ZrRhPt (space group P63/mmc)
functional: revTPSS
E_f: -0.87 eV atom⁻¹

Mg2BeHgTe4 (space group P-42m)
functional: r2SCAN+D3(BJ)
E_f: -0.63 eV atom⁻¹

Y3O4I (space group P4/mmm)
functional: DFT-HSE06
remark: doubtful: it includes the strain energy of another functional's geometry
E_f: -3.32 eV atom⁻¹

CsSnP (space group R3m)
functional: r2SCAN+D3(BJ)
remark: doubtful: it includes the strain energy of another functional's geometry
E_f: -0.44 eV atom⁻¹

Ti2ZrS5Se (space group P3m1)
functional: optB88-vdW
E_f: -1.53 eV atom⁻¹

Zn3Sb6Se2S (space group Cm)
functional: PET-MAD-S 1.6+D3(BJ) (machine-learned potential)
E_f: -0.33 eV atom⁻¹

LaYGa2Si2 (space group P-3m1)
functional: BLYP
remark: doubtful: it includes the strain energy of another functional's geometry
E_f: -0.50 eV atom⁻¹

Al2Cu3Ge (space group R-3m)
functional: DFT (LDA)
E_f: 0.00 eV atom⁻¹

CsInBr3 (space group Imm2)
functional: MS0
E_f: -1.40 eV atom⁻¹

Ag3NbSe3Te (space group R3m)
functional: DFT-PBEsol
E_f: -0.34 eV atom⁻¹

BaLaAu2Sn2 (space group P-3m1)
functional: TPSS
E_f: -0.79 eV atom⁻¹

CaLaRhNi (space group Amm2)
functional: optB88-vdW
remark: doubtful: it includes the strain energy of another functional's geometry
E_f: -0.45 eV atom⁻¹

Sc3Y2GaN6 (space group P-6m2)
functional: RPA@r2SCAN
E_f: -1.53 eV atom⁻¹

Zn2GeSeS3 (space group Cm)
functional: PET-MAD-S 1.6+D3(BJ) (machine-learned potential)
E_f: -0.76 eV atom⁻¹

FrCsAgScCl6 (space group F-43m)
functional: DFT-PBEsol
E_f: -1.83 eV atom⁻¹

ordered CoSn0.25Si1.75 (space group P-43m)
functional: DFT-HSE06
remark: doubtful: it includes the strain energy of another functional's geometry
E_f: -0.19 eV atom⁻¹

SrAg2P2 (space group I4/mmm)
functional: DFT-PBEsol
E_f: -0.48 eV atom⁻¹

SrGe2I6 (space group C2/m)
functional: SOGGA
remark: doubtful: it includes the strain energy of another functional's geometry
E_f: -0.96 eV atom⁻¹

BeCu2GeS4 (space group I-42m)
functional: DFT (LDA)
E_f: -0.62 eV atom⁻¹

Ti2VMoC4 (space group R3m)
functional: SevenNet-l3i5 (machine-learned potential)
E_f: -0.57 eV atom⁻¹

PbZn3TeSeS2 (space group Pm)
functional: DFT-r2SCAN
E_f: -0.65 eV atom⁻¹

In6Sb3Te2Se (space group C2/m)
functional: DFT-HSE06
E_f: -0.23 eV atom⁻¹

Hf3Fe2Ni (space group P4/mmm)
functional: DFT-r2SCAN
E_f: -0.19 eV atom⁻¹

Ti6Li2ZnSn3 (space group C2/m)
functional: DFT-r2SCAN
E_f: -0.23 eV atom⁻¹